Calculated properties

At the r²SCAN level, Ti₆C₅F (space group C2/m) shows a ρλ along the worst axis of 16.6 ×10⁻¹⁶ Ω m². According to r2SCAN+rVV10, Ag₂SnSbSe₄ (space group I4/mmm) has a ρλ along the worst axis of 20.9 ×10⁻¹⁶ Ω m². At the r²SCAN level, CaMn2B6 (space group Immm) shows a ρλ along the worst axis of 34.5 ×10⁻¹⁶ Ω m². According to r²SCAN, Chevrel-phase NdMo₆S₈ has a ρλ along the worst axis of 88.3 ×10⁻¹⁶ Ω m². At the r²SCAN level, intermetallic Mg₈Ag₂Sn (space group Imm2) shows a ρλ along the worst axis of 19.8 ×10⁻¹⁶ Ω m². At the r²SCAN level, TaVPd4 (space group C2/m) shows a ρλ along the worst axis of 27.8 ×10⁻¹⁶ Ω m². At the r²SCAN level, intermetallic YMg₂Au₄In (space group R3̄m) shows a ρλ along the worst axis of 13.7 ×10⁻¹⁶ Ω m². According to r²SCAN, intermetallic Hf₂GaAl (space group P2₁/m) has a ρλ along the worst axis of 20.9 ×10⁻¹⁶ Ω m². At the r²SCAN level, Eu₃Rh₂B₂N₃ (space group I4/mmm) shows a ρλ along the worst axis of 40.4 ×10⁻¹⁶ Ω m² and a current spin polarisation P of -27 %. At the r²SCAN level, Mg8Ru (space group I4/mmm) shows a ρλ along the worst axis of 22.9 ×10⁻¹⁶ Ω m². According to r²SCAN, SrIn4Sn4 (space group P42/nmc) has a ρλ along the worst axis of 69.1 ×10⁻¹⁶ Ω m². At the r²SCAN level, intermetallic Sr₂Ni₂Zn₁₅ (space group R3̄m) shows a ρλ along the worst axis of 23.0 ×10⁻¹⁶ Ω m². According to r²SCAN, lanthanum aluminum germanide (La₂Al₃Ge) (space group R3̄m) has a ρλ along the worst axis of 26.4 ×10⁻¹⁶ Ω m². According to r²SCAN, Fe2Co3Ni4 (space group C2/m) has a ρλ along the worst axis of 11.9 ×10⁻¹⁶ Ω m² and a current spin polarisation P of 84 %. According to r²SCAN, intermetallic Ca₄MgAg₃ (space group P4/mmm) has a ρλ along the worst axis of 10.8 ×10⁻¹⁶ Ω m². At the r²SCAN level, intermetallic La₂ScMg (space group P4mm) shows a ρλ along the worst axis of 76.6 ×10⁻¹⁶ Ω m².